Simulation summary

formula  symmetry  functional  remark  net moment [μB per atom]
rhodium germanide (Rh2Ge)  #62  r2SCAN  -  0.00
calcium magnesium copper phosphide (Ca2Mg2CuP3)  #187  r2SCAN+rVV10  -  0.00
IrB2  I4/mmm  r2SCAN+rVV10  -  0.00
AcNiAl intermetallic  #189  r2SCAN  -  0.00
YNi4Cd intermetallic  #216  r2SCAN  the magnetic order is undecided  0.10
LiSe  Fm-3m  PBE  -  0.00
erbium rhodium germanide (Er2Rh3Ge)  #166  r2SCAN  4f moments left out  0.00
barium palladium phosphide (BaPdP)  #198  r2SCAN  -  0.00
calcium tin sulfide (Ca3Sn4S7)  #44  r2SCAN+rVV10  -  0.00
sodium thorium phosphide (Na2Th4P5)  #164  r2SCAN+rVV10  -  0.00
BiTlBrCl5  #12  vdW-DF3-opt2  -  0.00
NiIn2 intermetallic  #166  r2SCAN  -  0.00